Computed values

BaPbLa2Ga2O8 (space group P2_1), temperature: 300
functional: HSE06
lattice part of the thermal conductivity parallel to c at room temperature (Boltzmann transport theory, HSE06 hybrid DFT): 1.08 W/mK

AlSi3C3N (space group P3m1), temperature: 300, grain: 20
functional: HSE06
lattice part of the thermal conductivity parallel to c at room temperature (Boltzmann transport theory, HSE06 hybrid DFT): 205.59 W/mK

GePS (space group Pnma), temperature: 300
functional: HSE06
lattice part of the thermal conductivity parallel to c at room temperature (Boltzmann transport theory, HSE06 hybrid DFT): 4.31 W/mK

LiLuPt3Be13 (space group P3m1), temperature: 300
functional: HSE06
lattice part of the thermal conductivity parallel to c at room temperature (Boltzmann transport theory, HSE06 hybrid DFT): 3.91 W/mK

BaCu2O4 (space group C2/m), temperature: 300
functional: HSE06
lattice part of the thermal conductivity parallel to c at room temperature (Boltzmann transport theory, HSE06 hybrid DFT): 1.84 W/mK

NdVO4 (space group P21/c), temperature: 300
functional: HSE06
lattice part of the thermal conductivity parallel to c at room temperature (Boltzmann transport theory, HSE06 hybrid DFT): 2.24 W/mK

Ga2Te5 (digallium pentatelluride) (space group I4/m), temperature: 300
functional: HSE06+D3
lattice part of the thermal conductivity parallel to c at room temperature (Boltzmann transport theory, HSE06 hybrid DFT): 3.80 W/mK

Y3ScO6 (space group R-3), temperature: 300
functional: HSE06
lattice part of the thermal conductivity parallel to c at room temperature (Boltzmann transport theory, HSE06 hybrid DFT): 11.42 W/mK

BeB2ON2 (space group Cmc21), temperature: 300, grain: 20
functional: HSE06
lattice part of the thermal conductivity parallel to c at room temperature (Boltzmann transport theory, HSE06 hybrid DFT): 204.90 W/mK

NaGaSnP2 (space group P6_3mc), temperature: 300
functional: HSE06
lattice part of the thermal conductivity parallel to c at room temperature (Boltzmann transport theory, HSE06 hybrid DFT): 1.27 W/mK

KCuO2 (space group Cmcm), temperature: 300
functional: HSE06
lattice part of the thermal conductivity parallel to c at room temperature (Boltzmann transport theory, HSE06 hybrid DFT): 14.77 W/mK

Pb3As4O9 (space group R3m), temperature: 300
functional: HSE06
lattice part of the thermal conductivity parallel to c at room temperature (Boltzmann transport theory, HSE06 hybrid DFT): 0.97 W/mK

Mg2ZnF6 (space group P4_2/mnm), temperature: 300
functional: HSE06
lattice part of the thermal conductivity parallel to c at room temperature (Boltzmann transport theory, HSE06 hybrid DFT): 9.30 W/mK

TiSnO4 (space group I-4m2), temperature: 300
functional: HSE06
lattice part of the thermal conductivity parallel to c at room temperature (Boltzmann transport theory, HSE06 hybrid DFT): 5.32 W/mK

CoSc3O6 (space group R-3), temperature: 300
functional: HSE06
lattice part of the thermal conductivity parallel to c at room temperature (Boltzmann transport theory, HSE06 hybrid DFT): 19.09 W/mK

cristobalite-type boron arsenate, temperature: 300
functional: HSE06
lattice part of the thermal conductivity parallel to c at room temperature (Boltzmann transport theory, HSE06 hybrid DFT): 35.67 W/mK

ZnGa2SnP4 (space group I-42m), temperature: 300
functional: HSE06
lattice part of the thermal conductivity parallel to c at room temperature (Boltzmann transport theory, HSE06 hybrid DFT): 49.38 W/mK

C2ON2 (space group Pbcn), temperature: 300
functional: HSE06
lattice part of the thermal conductivity parallel to c at room temperature (Boltzmann transport theory, HSE06 hybrid DFT): 186.86 W/mK

CoAl5Te3O18 (space group Cmm2), temperature: 300
functional: HSE06
lattice part of the thermal conductivity parallel to c at room temperature (Boltzmann transport theory, HSE06 hybrid DFT): 29.87 W/mK

Na4NiPtO4 (space group Pmmm), temperature: 300
functional: HSE06
lattice part of the thermal conductivity parallel to c at room temperature (Boltzmann transport theory, HSE06 hybrid DFT): 3.93 W/mK

Cd2Se7O16 (space group P1), temperature: 300
functional: HSE06
lattice part of the thermal conductivity parallel to c at room temperature (Boltzmann transport theory, HSE06 hybrid DFT): 0.58 W/mK

La2(SO4)(SeO3)2 (space group C2/c), temperature: 300
functional: HSE06
lattice part of the thermal conductivity parallel to c at room temperature (Boltzmann transport theory, HSE06 hybrid DFT): 0.83 W/mK

CdInPS (space group P3m1), temperature: 300
functional: HSE06
lattice part of the thermal conductivity parallel to c at room temperature (Boltzmann transport theory, HSE06 hybrid DFT): 21.37 W/mK

sulvanite-type Cu3TaS4 (space group P-43m), temperature: 300
functional: HSE06
lattice part of the thermal conductivity parallel to c at room temperature (Boltzmann transport theory, HSE06 hybrid DFT): 4.95 W/mK

La2MgHfO6 (space group P21/c), temperature: 300
functional: HSE06
lattice part of the thermal conductivity parallel to c at room temperature (Boltzmann transport theory, HSE06 hybrid DFT): 3.87 W/mK

B4 magnesium sulphide, temperature: 300
functional: HSE06
lattice part of the thermal conductivity parallel to c at room temperature (Boltzmann transport theory, HSE06 hybrid DFT): 40.59 W/mK

spinel magnesium gallium oxide (space group Fd-3m), temperature: 300
functional: HSE06
lattice part of the thermal conductivity parallel to c at room temperature (Boltzmann transport theory, HSE06 hybrid DFT): 22.27 W/mK
experiment: thermal conductivity 16.26 W/(m K) (spinel, single crystal, 298 K)

RhNbO4 (space group I41md), temperature: 300
functional: HSE06
lattice part of the thermal conductivity parallel to c at room temperature (Boltzmann transport theory, HSE06 hybrid DFT): 9.85 W/mK

Mg2NbO2F3 (space group Pmn2_1), temperature: 300
functional: HSE06
lattice part of the thermal conductivity parallel to c at room temperature (Boltzmann transport theory, HSE06 hybrid DFT): 10.00 W/mK

GeSi2N4 (space group P2_1/m), temperature: 300
functional: HSE06
lattice part of the thermal conductivity parallel to c at room temperature (Boltzmann transport theory, HSE06 hybrid DFT): 64.51 W/mK

LiCu2TaS4 (space group P-42m), temperature: 300
functional: HSE06
lattice part of the thermal conductivity parallel to c at room temperature (Boltzmann transport theory, HSE06 hybrid DFT): 1.89 W/mK

HgBe4TeSe3 (space group P3m1), temperature: 300
functional: HSE06
lattice part of the thermal conductivity parallel to c at room temperature (Boltzmann transport theory, HSE06 hybrid DFT): 3.72 W/mK